Within PBE, a neutral Ca vacancy in CaAu5 (F-43m) (24-atom cell, Ca-rich) (remark: doubtful: it includes the strain energy of another functional's geometry) is found to have a ΔEf of 3.6 eV. Within WC, a (111) slab of L12 Cu3Au (film thickness 6.4 Å) is found to have a surface energy γ of 1.7 J/m². A (110) film of PdZnAl (about 8 Å thick, with Hg for the outermost Zn) was studied in optB86b-vdW, where its work function Φ equals 4.3 eV. Within GFN1-xTB (tight binding), neutral O at an interstitial site (O_i) in monoclinic SnGe9 (Cm, no. 8) (30-atom supercell) is found to have a D(E) averaged from about 0.4 eV below to about 0.4 eV above EF of 0.072 states/eV per atom. Ge substituting for N (next to 6 Y) in Y3AlN4 (R-3m) (1 in 16) was studied in PBEsol, where its lattice parameter a equals 3.362 angstrom, its c-axis lattice parameter equals 32.81 angstrom, its mean dopant–neighbour distance over the 6 closest atoms equals 2.605 angstrom and its ΔV/V (per-atom volumes) equals 4.457 %. A (010) slab of monoclinic LiCo2GaO4 (C2/m, no. 12) (film thickness 5.7 Å) was studied in PBEsol, where its ⟨dNN⟩ equals 1.884 angstrom, its film thickness (nucleus to nucleus) equals 6.207 angstrom and its separation of the closest pair of atoms equals 1.785 angstrom. A (11-20) slab of trigonal Cd2SSe (P3m1, no. 156) (film thickness 6.3 Å) was studied in MACE-MPA-0 (machine-learned potential), where its surface energy γ equals 0.3 J/m². Within PBE+D3(BJ), a (11-20) slab of rhombohedral aluminum carbide (film thickness 6.7 Å) is found to have an ionisation energy of 4.7 eV. A K-for-Sr substitution (KSr) in hexagonal SrGa2 (strontium digallide) (P6/mmm, no. 191) (1 in every 8 substituted) was studied in PBEsol, where its energy of substitution equals 1.5 eV. Within PBEsol, perovskite lutetium chromite (remark: not the ground state) is found to have a formation energy from the elements of -2.8 eV per atom. tetragonal Rb2ClI (P4/mmm, no. 123) was studied in PET-OMat-S+D3(BJ) (machine-learned potential) (remark: without LO-TO splitting), where its highest Γ-point phonon frequency equals 114 cm^-1. Within PBE, neutral H at an interstitial site (H_i) in Si (silicon) (32-atom supercell) is found to have a maximum atomic displacement in the host lattice of 0.434 angstrom. Within PET-MAD-S 1.6 (machine-learned potential), a neutral Li interstitial in MgZnO2 (P3m1) (32-atom cell, from the pure elements) is found to have a ΔEf of 0.1 eV. Within PBEsol, a (100) slab of orthorhombic HfTiO4 (hafnium titanate) (Pmn2_1, no. 31) (film thickness 7.8 Å) is found to have an EA of 3.5 eV. A (010) slab of monoclinic AlGaAs2 (Cm, no. 8) (film thickness 7.9 Å) was studied in HSE06@PBE, where its calculated smallest valence-to-conduction band gap at the same k-point equals 2.339 eV. Within r2SCAN+rVV10, a Mg-for-Au substitution (MgAu) in orthorhombic LiAuTe (Fddd, no. 70) (1 in every 8 substituted) (remark: doubtful: it includes the strain energy of another functional's geometry) is found to have an energy of substitution of -1.0 eV.